Simulation summary

Formula  Space group  System  Functional  Work function Φ [eV]
IrN3Sr3(0001)  No. 176  slab thickness = 5.2 Å  r2SCAN+D3(BJ)  2.7